HSE run on Rb2ZnSiTe4 (space group I-42m) finished: formation energy = -0.72 eV per atom
revTPSS run on LaAg2Ga2 (space group I4/mmm) (remark: doubtful: it includes the strain energy of another functional's geometry) finished: formation energy = -0.44 eV per atom